A vacant yttrium site next to a nitrogen-for-oxygen substitution in cubic O3Y2 (Q = 0, S = 1, Y site, CN 6, avg. d(Y–O) = 2.28 Å, ~C1) was studied in r2SCAN on HSE06 geometries, where its net spin on all the N atoms equals 1.32 electrons, its net spin on all the O atoms equals 0.61 electrons and its net spin on all the Y atoms equals 0.06 electrons.
N on O's site next to interstitial Na in alpha-quartz SiO2 (P3221) (charge +1, spin 1/2, about C1 symmetry) was studied in PBEsol on HSE06 geometries, where its net spin on all the N atoms equals 0.80 electrons, its net spin on all the Na atoms equals 0.00 electrons, its net spin on all the O atoms equals 0.19 electrons and its net spin on all the Si atoms equals 0.01 electrons.
Within HSE06, an oxygen-on-nitrogen antisite next to a nitrogen-on-oxygen antisite in sinoite (N2OSi2) (spin-1/2 center with charge +1 and roughly C1 symmetry) is found to have a net spin on all the N atoms of 0.98 electrons, a net spin on all the O atoms of 0.01 electrons and a net spin on all the Si atoms of 0.01 electrons.
A nitrogen-for-oxygen substitution next to a nitrogen-for-oxygen substitution in rutile O2Sn (q = +2, S = 1, approximate C1 symmetry) was studied in DD-PBE0 on HSE06 geometries, where its net spin on all the N atoms equals 1.64 electrons, its net spin on all the O atoms equals 0.23 electrons and its net spin on all the Sn atoms equals 0.13 electrons.